{"compound": "cleavage of SiH3Cl* into SiH2Cl* and H* on the (100) face of Co/Si-terminated CoSi predosed with 3.2 Me-amd per square nanometre", "system": "1.56 nm² cell, Me-amd: N,N'-dimethylacetamidinate", "method": "harmonic transition-state theory on RPBE//rev-vdW-DF2", "remark": "the surface itself rearranges; the layer rearranges into a higher form than its reference, and a lower one may exist; it may split as it lands; the layer has a lower arrangement that the search missed; the reactant is unbound in this method, so this means little", "log10 of the forward rate coefficient in s⁻¹ at 200 °C": 11.1, "log10 of the forward rate coefficient in s⁻¹ at 300 °C": 11.5, "log10 of the forward rate coefficient in s⁻¹ at 400 °C": 11.8}
{"compound": "substrate-free ZrO2 film with a thickness of 6 cation layers, cut parallel to the (111) plane of the polar Pca21 crystal", "system": "polar axis c, with 1 × (OH⁻ added on the positive face and H⁺ added on the negative face), doped with 1 Ti for Zr per 46 Å² cell, dopants in the middle layers", "method": "r2SCAN on r2SCAN+rVV10 geometries", "remark": "not checked against measurements", "solution energy relative to rutile TiO2 and monoclinic ZrO2 [eV per Ti]": 0.423}